Stillinger-Weber (force field) gives a sheet of WMoS3Se (+2% uniaxial strain in its plane, at right angles to a shortest lattice vector, other dimensions held) an energy relative to the unstrained cell of 4.100 meV/atom and a uniaxial stress, positive in tension of 2.221 N/m.

PBEsol gives tetragonal In₂SbAs (P-4m2) (+0.5% uniaxial strain along [110]) an energy relative to the unstrained cell of 0.060 meV/atom and a uniaxial stress, positive in tension of 0.158 GPa.

PET-OMat-S (machine-learned potential) predicts that TiTaNiCu2 (P4/nmm) (-3.6% biaxial strain in the (110) plane, other dimensions held) has an energy relative to the unstrained cell of 48.70 meV/atom and a mean in-plane stress, positive in tension of -17.12 GPa.

PET-OMat-S (machine-learned potential) gives tetragonal Sc₂TiZnN (P4/mmm) (-1.5% uniaxial strain along [001]) an energy relative to the unstrained cell of 2.634 meV/atom and a uniaxial stress, positive in tension of -3.474 GPa.

PBEsol gives tetragonal La₂Pd₄GaAl₃ (P-4m2) (-3.6% uniaxial strain along [001], other dimensions held) (remark: doubtful) an energy relative to the unstrained cell of 11.16 meV/atom.

MACE-MPA-0 (machine-learned potential) predicts that tetragonal NpSn₃ (P4/mmm) (+0.5% biaxial strain in the (100) plane) has an energy relative to the unstrained cell of 0.380 meV/atom and a mean in-plane stress, positive in tension of 0.479 GPa.

r2SCAN+D3(BJ) gives Te (P3121) (+3.6% shear strain between [11-20] and [1-100]) an energy relative to the unstrained cell of 1.699 meV/atom and a shear stress of 0.440 GPa.

PBEsol+D3(BJ) gives antifluorite magnesium methanide (+2% uniaxial strain along [111], other dimensions held) an energy relative to the unstrained cell of 2.729 meV/atom and a uniaxial stress, positive in tension of 3.431 GPa.

PBEsol predicts that orthorhombic Ga₂CrTeO₈ (Cmmm) (-1.2% biaxial strain in the (001) plane) (remark: doubtful: two programs disagree under PBEsol) has an energy relative to the unstrained cell of -5.108 meV/atom.

EAM (force field) gives orthorhombic Ta₃Ti₂W₃ (Immm) (+1.6% uniaxial strain along [001]) an energy relative to the unstrained cell of 3.148 meV/atom and a uniaxial stress, positive in tension of 3.702 GPa.

SevenNet-l3i5 (machine-learned potential) predicts that hexagonal hafnium(III) nitride (P-62m) (+3% biaxial strain in the (0001) plane, other dimensions held) has an energy relative to the unstrained cell of 37.22 meV/atom and a mean in-plane stress, positive in tension of 14.42 GPa.

PET-OMat-S+D3(BJ) (machine-learned potential) predicts that monoclinic In₃GaS₄ (Cm) (+2% biaxial strain in the (100) plane) has an energy relative to the unstrained cell of 5.938 meV/atom and a mean in-plane stress, positive in tension of 1.835 GPa.

r2SCAN predicts that pyrite platinum dinitride (+0.8% biaxial strain in the (001) plane) has an energy relative to the unstrained cell of 3.032 meV/atom and a mean in-plane stress, positive in tension of 6.371 GPa.

r2SCAN predicts that monoclinic BaSbAs (P2₁/m) (-0.5% uniaxial strain along [001]) has an energy relative to the unstrained cell of 0.139 meV/atom and a uniaxial stress, positive in tension of -0.242 GPa.

MEAM (force field) gives trigonal NiTi (P-3) (+1.12% shear strain between [0001] and [1-100]) (remark: doubtful: this method may have relaxed the cell to another structure than the given one) an energy relative to the unstrained cell of 0.055 meV/atom and a shear stress of 0.125 GPa.

PET-MAD-S 1.6 (machine-learned potential) gives LuNiIn2 (Cmcm) (+2.4% biaxial strain in the (001) plane) an energy relative to the unstrained cell of 6.374 meV/atom and a mean in-plane stress, positive in tension of 2.174 GPa.

PET-MAD-S 1.6+D3(BJ) (machine-learned potential) gives monoclinic W₄S₃Se₅ (Pm) (-1.6% biaxial strain in the (001) plane) an energy relative to the unstrained cell of 8.343 meV/atom and a mean in-plane stress, positive in tension of -4.291 GPa.

PET-OMAD-S (machine-learned potential) predicts that tetragonal Y₃ZrRh₄ (P4/mmm) (+1% biaxial strain in the (001) plane) has an energy relative to the unstrained cell of 1.528 meV/atom and a mean in-plane stress, positive in tension of 1.281 GPa.

r2SCAN predicts that rhombohedral RaMoF₆ (R-3m) (-2% biaxial strain in the (11-20) plane) (remark: doubtful: the cells may be in different spin or electronic states, so their differences needn't come from the stated change) has an energy relative to the unstrained cell of -11.50 meV/atom.

WC gives tetragonal Sn₃SeTe₂ (I4/mmm) (+0.5% uniaxial strain along [001]) an energy relative to the unstrained cell of 0.331 meV/atom and a uniaxial stress, positive in tension of 0.694 GPa.

r2SCAN gives rhombohedral CaY₂ZrO₆ (R3) (+2.25% shear strain between [0001] and [11-20]) an energy relative to the unstrained cell of 1.451 meV/atom and a shear stress of 1.465 GPa.

Stillinger-Weber (force field) gives rhombohedral Hg₄SSe₂Te (R3m) (+1.5% biaxial strain in the (10-10) plane, other dimensions held) an energy relative to the unstrained cell of 4.542 meV/atom and a mean in-plane stress, positive in tension of 1.658 GPa.

PET-MAD-S 1.6 (machine-learned potential) predicts that alpha-NbPd₃ (-2.4% biaxial strain in the (001) plane) has an energy relative to the unstrained cell of 17.23 meV/atom and a mean in-plane stress, positive in tension of -7.768 GPa.

PET-MAD-S 1.6 (machine-learned potential) predicts that chromium gallium carbide MAX phase (-3% biaxial strain in the (0001) plane, other dimensions held) has an energy relative to the unstrained cell of 30.34 meV/atom and a mean in-plane stress, positive in tension of -15.73 GPa.